Within r2SCAN+U, NiLi2Cl4 (space group Cmmm) is found to have a mean spins with what they induce (Ni) of 2 μB.